DFT results

We ran r2SCAN+U on Fe₂O(AsO₄) [P2/c] and found that its largest atomic moment is 3.96 μB, its magnetisation is 0.00 T and its lead of parallel spins over the best other order is -53 meV per magnetic atom.
When BiMnRhSe4 [Pnma] is calculated with r2SCAN+rVV10, the largest atomic moment is 4.23 μB, the magnetisation is 0.00 T and the lead of parallel spins over the best other order is -13 meV per magnetic atom.